Simulation summary

r2SCAN on HSE06 geometries gives Hf on the Al site paired with Ca on the Al site in aluminum nitride (AlN) (charge +1, spin 1/2, about C1 symmetry, nucleus: N with 3 Al at 1.90 to 1.94 Å and 1 Ca at 2.19 Å, with the most spin) a ¹⁴N nuclear quadrupole coupling constant of 4.42 MHz and a net spin within the atom's Voronoi cell of 0.682 electrons.